Calculated properties

According to DFT (r2SCAN), Ce3O8Zr in Pm-3m, cubic has a shear modulus of 84 GPa and a Young's modulus of 221 GPa.
According to DFT (r2SCAN), Ga7La8O24Y (10-14) in R-3, rhombohedral has a surface energy of 1.25 J/m2.
At the hybrid DFT (HSE06) level, AgHg2InS4 in Cm, monoclinic shows a theoretical band gap of 0.69 eV.
At the DFT (r2SCAN) level, hafnon (hafnium silicate) shows an electronic permittivity by r2SCAN of 3.71. In the lab, HfSiO4 (phase not stated) shows an electronic permittivity of 3.8.
At the hybrid DFT (HSE06) level, Ag3F7Hf in Cm, monoclinic shows a theoretical least direct gap of 3.43 eV and a theoretical band gap with spin-orbit coupling of 3.28 eV.
According to DFT (r2SCAN), Ba3Cs2O20Re2W3 in I4_1/a, tetragonal has a mean surface energy of the equilibrium shape of 0.24 J/m², a share of the equilibrium shape on its main form of face of 56 %, a flatness of the equilibrium shape of 3.06, an elongation of the equilibrium shape of 1, a sphericity of the equilibrium shape of 0.76 and a formation energy of a 5 nm particle of -2.486 eV per atom.
At the DFT (r2SCAN) level, KO6TeV (0001) in P-31c, trigonal shows an ionization potential of 5.66 eV.
According to r²SCAN+rVV10, SrY4Ga5 in Cmcm has a volume of 24.9 Å³/atom.
According to DFT (r2SCAN), Pt4Rh in I4/m, tetragonal has a largest atomic moment of 1.01 μB, a magnetisation of 0.37 T, a size of the spin polarisation at Fermi level of 6 % and a lead of parallel spins over the best other order of 46 meV per magnetic atom.
At the DFT (r2SCAN) level, As4Au19P16PbPdTl9 in Pm, monoclinic shows a theoretical band gap of 0.00 eV.
According to DFT (r2SCAN), H2O6STi in P2_1/c, monoclinic has a magnetic moment of 0.00 μB/atom.
According to DFT (r2SCAN), aragonite-type neodymium orthoborate (101) (against: SiC) (remark: 4f levels left out) has a semilocal ionisation energy of 5.98 eV and a semilocal electron affinity of 0.72 eV.
According to band alignment in G0W0 (on r²SCAN's bands), the (001) surface plane of Hg(NH2)Cl (ammoniated mercury) in Pmma, orthorhombic (remark: about 0.5 eV less on a face of like energy) has an ionisation energy by G0W0 at the most stable face of 7.57 eV and an electron affinity by G0W0 of 2.81 eV.
At the r²SCAN+rVV10 level, Zn4GeTe5 in P3m1 shows a magnetic moment of 0.00 μB/atom.
At the r²SCAN+rVV10 level, Ca5O13V3 in P1, triclinic shows a volume of 13.3 Å³/atom.
At the hybrid DFT (HSE06) level, Ag2CdS2Se2Sn in C2, monoclinic shows a theoretical least direct gap of 1.02 eV.
According to DFT (r2SCAN), Cs2HfO3 in Cmcm has a theoretical least direct gap of 4.56 eV.
At the hybrid DFT (HSE06) level, AgMgCl3 in R-3 shows a theoretical least direct gap of 4.73 eV.
According to DFT (r2SCAN), ordered AlAs0.5P0.5 in Pmc2_1, orthorhombic has a formation energy of -0.68 eV/atom.
According to DFT (r2SCAN), Mg2O8W3 in P6_3mc, hexagonal has a formation energy of -2.42 eV/atom.
At the r²SCAN, against HSE06's band edges level, silver in an interstitial position (Ag_i) in chalcopyrite zinc silicon nitride shows a defect's deepest level, from the nearer band edge of 0.97 eV.
At the DFT (r2SCAN) level, Ag4Al5Cu4Ni2 (001) in I4/mmm, tetragonal (nonmagnetic calculation) shows a surface energy of 0.97 J/m2.
At the DFT (PBEsol) level, a neutral nitrogen monovacancy (V_N) in Hf6LaN9 in P-31m, trigonal shows a change of the net moment by a vacancy of 0.00 μB.
At the PBE0 level, Ba3KNa5O6 in P2_1/m, monoclinic shows a theoretical least direct gap of 4.73 eV, a density of 4.16 g/cm³ and an energy above competing phases of 21 meV/atom.
According to r²SCAN+rVV10, ZrSn2N4 in P4122 has a formation energy of -0.56 eV/atom.
At the DFT (r2SCAN) level, CaHfN2 in R-3m, rhombohedral shows a volume of 13.0 Å³/atom.
At the DFT (r2SCAN) level, AcBrS (0001) in R-3m, rhombohedral shows an ionization potential of 6.45 eV.
At the hybrid DFT (HSE06) level, HfMgNa4O12Rb2Sc4 in Pmma, orthorhombic shows a formation energy of -2.80 eV/atom.
According to DFT (r2SCAN), Ca7Ge9O24 in P1, triclinic has a formation energy of -2.39 eV/atom.
At the DFT (r2SCAN) level, Ni9Re2W (0001) in P6_3/mmc, hexagonal (slab: large) shows an adsorption energy of H2O by r2SCAN of -0.81 eV, an adsorption energy of NH3 by r2SCAN of -1.40 eV and an adsorption energy of H2O less that of NH3 by r2SCAN of 0.59 eV.
According to DFT (r2SCAN), BiO4Ti2 in C2/c, monoclinic has a magnetic moment of 0.00 μB/atom.
According to DFT (r2SCAN), the (12-30) surface plane of Hf3N4 (hafnium(IV) nitride) in P6_3/m, hexagonal has a surface energy of 1.50 J/m2.